Calculated properties

BeZn2S3 (space group Imm2), (010) surface, 21.9 Å film by PET-OMAD-S+D3(BJ) (machine-learned potential) → surface energy σ 0.9 J m-2
MoRh (space group P4/mmm), (110) surface plane, t_film = 5.8 Å by hybrid DFT (HSE06) (remark: doubtful: it includes the strain energy of another functional's geometry) → surface energy σ 3.3 J m-2
BaCuSe2 (space group P4/nmm), (100) surface, 9.1 Å film by DFT (r2SCAN) → surface energy σ 0.6 J m-2
SrAgZnSi2 (space group I-4m2), (100) surface plane, t_film = 6.4 Å by DFT (PBEsol) → surface energy σ 1.1 J m-2